{"formula": "Cu3Ni2Ba", "sg": "Cmcm", "xc": "DFT-r2SCAN", "lightness (L*)": 79, "CIE a*": 0.00, "CIELAB b* (+ yellow, − blue)": 4, "CIE 1976 a,b chroma": 4}
{"formula": "LaAu5Al2", "sg": "Immm", "xc": "DFT-r2SCAN", "lightness (L*)": 85, "CIE a*": 0.00, "CIELAB b* (+ yellow, − blue)": 10, "CIE 1976 a,b chroma": 10}
{"formula": "CaPd12Sn3", "sg": "P4/mmm", "xc": "DFT-r2SCAN", "lightness (L*)": 84, "CIE a*": -3, "CIELAB b* (+ yellow, − blue)": 4, "CIE 1976 a,b chroma": 5}
{"formula": "LaY2Mg3Rh2Pt", "sg": "Amm2", "xc": "DFT-r2SCAN", "lightness (L*)": 80, "CIE a*": -1, "CIELAB b* (+ yellow, − blue)": 2, "CIE 1976 a,b chroma": 2}
{"formula": "Y4MgAl3", "sg": "P4/mmm", "xc": "DFT-r2SCAN", "lightness (L*)": 82, "CIE a*": 2, "CIELAB b* (+ yellow, − blue)": 3, "CIE 1976 a,b chroma": 3}
{"formula": "oP10-FeB4", "xc": "DFT-r2SCAN", "lightness (L*)": 67, "CIE a*": -4, "CIELAB b* (+ yellow, − blue)": -8, "CIE 1976 a,b chroma": 9}
{"formula": "NiBaN", "sg": "P4/mmm", "xc": "DFT-r2SCAN", "lightness (L*)": 69, "CIE a*": -2, "CIELAB b* (+ yellow, − blue)": 6, "CIE 1976 a,b chroma": 7}
{"formula": "Sr3Au9Sn2", "sg": "Immm", "xc": "DFT-r2SCAN", "lightness (L*)": 85, "CIE a*": 1, "CIELAB b* (+ yellow, − blue)": 6, "CIE 1976 a,b chroma": 6}
{"formula": "Al3Zn4La2Ge", "sg": "P-4m2", "xc": "DFT-r2SCAN", "lightness (L*)": 82, "CIE a*": 1, "CIELAB b* (+ yellow, − blue)": 1, "CIE 1976 a,b chroma": 2}
{"formula": "ZrRu3Ga2", "sg": "P-3m1", "xc": "DFT-r2SCAN", "lightness (L*)": 74, "CIE a*": 0.00, "CIELAB b* (+ yellow, − blue)": -3, "CIE 1976 a,b chroma": 3}
{"formula": "CoZrSc4", "sg": "P4/mmm", "xc": "DFT-r2SCAN", "lightness (L*)": 75, "CIE a*": 1, "CIELAB b* (+ yellow, − blue)": 2, "CIE 1976 a,b chroma": 2}
{"formula": "InYLi2", "sg": "Fm-3m", "xc": "DFT-r2SCAN", "lightness (L*)": 73, "CIE a*": -2, "CIELAB b* (+ yellow, − blue)": -2, "CIE 1976 a,b chroma": 3}